DFT results

## Nb3Mo2CrC4N2 [C2/m]
HSE results
remark: not the ground state; doubtful
DOS near E_F (about ±0.4 eV): 0.341 states/eV per atom
mixing enthalpy with respect to C2/m Nb3Mo2CrN6 and C2/m Nb3Mo2CrC6: 30.16 meV atom⁻¹